Calculated properties

formula  space group  theory  result
MnSc2Se4  Fd-3m  r²SCAN  volume 24.6 Å³/atom
Bi₃TeY₄  I4/mmm  r²SCAN  magnetic moment 0.00 μB/atom